amorphous In-Ga-Zn oxide (In:Ga:Zn = 3:2:1), Zn atom (bonded to 4 O at 1.91 to 2.15 Å), defect-free, quenched sample 3
functional: HSE06 on r²SCAN geometries
remark: such values missed their lab check; a learned potential made the glass
⁶⁷Zn quadrupolar coupling constant C_Q: 30.5 MHz

amorphous oxide of Ga and Zn in the atomic ratio 1:2, Zn atom (bonded to 4 O; 3.35 Å from the defect) at an O vacancy holding one H (charge -1; as H on metal; the missing O was bonded to 2 Ga and 1 Zn; nearest metals Zn at 1.8 Å, Ga at 1.9 Å, Ga at 2.1 Å, Zn at 2.7 Å and Ga at 3.4 Å)
functional: DFT-r2SCAN
remark: such values missed their lab check; a learned potential made the glass; metals trap two of the electrons, and in HSE06 such forms are almost never as stable as charge +1
⁶⁷Zn quadrupolar coupling constant C_Q: -15.3 MHz
quadrupolar asymmetry parameter η<sub>Q</sub>: 0.52

amorphous 5:1:6 indium-gallium-zinc oxide, Zn atom (bonded to 4 O and 1 H; to 5 O without the defect; 1.68 Å from the defect) at an O vacancy with one H 2.5 Å away (charge -1; as H on metal; the missing O was bonded to 2 In and 2 Zn; the metals nearest to the vacant site are In at 1.6 Å, In at 1.9 Å, In at 2.5 Å, Zn at 2.5 Å and Zn at 2.8 Å)
functional: DFT-r2SCAN
remark: such values missed their lab check; a learned potential made the glass; it may ionize in a larger cell; metals trap two of the electrons, and in HSE06 such forms are almost never as stable as charge +1; includes a lasting rearrangement of the glass
⁶⁷Zn quadrupolar coupling constant C_Q: 12.1 MHz
quadrupolar asymmetry parameter η<sub>Q</sub>: 0.54

amorphous 2:1:3 indium-gallium-zinc oxide, Zn atom (bonded to 4 O; 3.33 Å from the defect) at interstitial H (charge +1; as a hydroxyl; nearest metals In at 2.6 Å, Ga at 2.6 Å, In at 2.7 Å, In at 3.1 Å and In at 3.2 Å)
functional: DFT-r2SCAN
remark: such values missed their lab check; a learned potential made the glass; includes a lasting rearrangement of the glass; the sign means little, as η is near 1
⁶⁷Zn quadrupolar coupling constant C_Q: -24.3 MHz
quadrupolar asymmetry parameter η<sub>Q</sub>: 0.94

amorphous In-Zn oxide (In:Zn = 1:5), Zn atom (neighbours O at 1.83, 1.86 and 1.95 Å; nearest metal Zn at 2.95 Å; 2.75 Å from the defect) at interstitial H (charge +1; as a hydroxyl; nearest metals Zn at 2.2 Å, Zn at 2.3 Å, Zn at 2.5 Å, Zn at 2.8 Å and Zn at 2.9 Å)
functional: DFT-r2SCAN
remark: such values missed their lab check; a learned potential made the glass
⁶⁷Zn quadrupolar coupling constant C_Q: 58.0 MHz
quadrupolar asymmetry parameter η<sub>Q</sub>: 0.38

amorphous oxide of In and Zn in the atomic ratio 2:1, Zn atom (bonded to 4 O; 3.34 Å from the defect) at an O vacancy holding one H (charge -1; as H on metal; the missing O was bonded to 2 In and 2 Zn; nearest metals Zn at 1.8 Å, In at 1.8 Å, Zn at 2.3 Å, In at 2.3 Å and Zn at 3.3 Å)
functional: LAK on r²SCAN geometries
remark: such values missed their lab check; a learned potential made the glass; the structure isn't a minimum in HSE06; it may ionize in a larger cell; metals trap two of the electrons, and in HSE06 such forms are almost never as stable as charge +1; the sign means little, as η is near 1
⁶⁷Zn quadrupolar coupling constant C_Q: 22.2 MHz

amorphous 2:1:2 indium-gallium-zinc oxide, Zn atom (bonded to 4 O at 1.88 to 2.04 Å), defect-free, melt-quenched sample 5
functional: HSE06 on r²SCAN geometries
remark: such values missed their lab check; a learned potential made the glass
⁶⁷Zn quadrupolar coupling constant C_Q: 33.1 MHz

amorphous Ga-Zn oxide (Ga:Zn = 2:1), Zn atom (bonded to 4 O and 1 H; to 4 O without the defect; 1.75 Å from the defect) at interstitial H (charge -1; as H on metal; nearest metals Ga at 1.7 Å, Zn at 1.8 Å, Ga at 2.2 Å, Zn at 3.0 Å and Ga at 3.1 Å)
functional: HSE06 on r²SCAN geometries
remark: such values missed their lab check; a learned potential made the glass; usually not the lowest form at this charge
⁶⁷Zn quadrupolar coupling constant C_Q: -9.7 MHz

amorphous 1:3:6 indium-gallium-zinc oxide, Zn atom (neighbours O at 1.90, 1.91, 2.05 and 2.09 Å; nearest metal Zn at 2.88 Å; 2.42 Å from the defect) at interstitial H (charge +1; as a hydroxyl; nearest metals Zn at 2.3 Å, Zn at 2.4 Å, Zn at 2.8 Å, Zn at 2.9 Å and In at 2.9 Å)
functional: HSE06 on r²SCAN geometries
remark: such values missed their lab check; a learned potential made the glass
⁶⁷Zn quadrupolar coupling constant C_Q: -21.0 MHz
quadrupolar asymmetry parameter η<sub>Q</sub>: 0.66

amorphous oxide of Ga and Zn in the atomic ratio 1:1, Zn atom (bonded to 4 O at 1.85 to 2.10 Å), defect-free, melt-quenched sample 3
functional: DFT-r2SCAN
remark: such values missed their lab check; a learned potential made the glass
⁶⁷Zn quadrupolar coupling constant C_Q: 28.5 MHz
quadrupolar asymmetry parameter η<sub>Q</sub>: 0.77

amorphous oxide of Ga and Zn in the atomic ratio 5:1, Zn atom (bonded to 5 O at 1.94 to 2.43 Å), defect-free, melt-quenched sample 5
functional: DFT-r2SCAN
remark: such values missed their lab check; a learned potential made the glass
⁶⁷Zn quadrupolar coupling constant C_Q: 20.9 MHz
quadrupolar asymmetry parameter η<sub>Q</sub>: 0.79

amorphous oxide of Ga and Zn in the atomic ratio 1:5, Zn atom (bonded to 3 O and 1 H; to 4 O without the defect; 1.68 Å from the defect) at an O vacancy holding one H (charge +1; as H on metal; the missing O was bonded to 1 Ga and 2 Zn; nearest metals Zn at 1.7 Å, Zn at 1.8 Å, Ga at 2.9 Å, Zn at 3.0 Å and Zn at 3.5 Å)
functional: LAK on r²SCAN geometries
remark: such values missed their lab check; a learned potential made the glass
⁶⁷Zn quadrupolar coupling constant C_Q: 49.7 MHz